The reaction [C4H10O3P]* + Ru(tmm)(CO)3 → [C4H10O3P]Ru(tmm)(CO)2* + CO (Ru(tmm)(CO)3 = tricarbonyl(trimethylenemethane)ruthenium) at a full inhibitor layer of butylphosphonic acid (bound by BuPO3H2 + OH* → PC4H10O3* + H2O; 3.4 per nm²), less one molecule per cell, on a-SiO2 (4.1 OH/nm²) (10 Pa gas pressure, 1.45 nm² cell) was studied in transition-state theory on ωB97M-V//r2SCAN+rVV10 (remark: not checked against measurements; one patch of a glass that a learned potential made; the slab has a lower form; with estimated vibrations), where its Arrhenius activation energy of desorption of the gaseous product (250 °C) equals 0.25 eV and its log10 of the rate constant of desorption of the gaseous product in s⁻¹ (250 °C) equals 12.7.